SiO<sub>2</sub>(101) (α-cristobalite, 4.9 NH<sub>2</sub> nm⁻²), surface Si atom (bonded to 4 O; 2.4 Å below the surface's top heavy atom; one of 4 alike)
functional: r2SCAN on r2SCAN+rVV10 geometries
remark: one of several forms of this termination; the surface is metastable, as it has a lower form
ground-state Bader charge of Si: 3.24 e
final-state partial charge on Si from Bader analysis, including the charge of the core hole: 3.52 e

bare Si(100), with buckled dimers (p(2×2)), surface Si atom (bonded to 3 Si, and to N of the adsorbate; 0.2 Å below the adsorbate-free surface's top heavy atom) beside reacted SiH3(NEt2) (split into SiH3 (on Si) and C4H10N (on Si)), coverage 0.85 per nm²
functional: r2SCAN on r2SCAN+rVV10 geometries
remark: other products may be lower
ground-state Bader charge of Si: 0.98 e
final-state partial charge on Si from Bader analysis, including the charge of the core hole: -0.21 e